Simulation summary

According to hybrid DFT (HSE06), substitutional Zn on an Al site near the amorphous Al2O3/amorphous In3GaZn2O8 interface (0.3 Å deep in the a-Al2O3 layer measured from interface 1, bonded to 4 O) (remark: one site in one model; the glass itself may hold the carrier; involves a charge at which the stack's own anions bond to each other; this method missed its lab check) has a (+1/0) charge transition level above the a-In3GaZn2O8 VBM of 0.38 eV, an Ec − E(+1/0), amorphous In3GaZn2O8 of 1.88 eV, a (+1/0) charge transition level above the a-Al2O3 VBM of 0.22 eV and an Ec − E(+1/0), amorphous Al2O3 of 5.22 eV.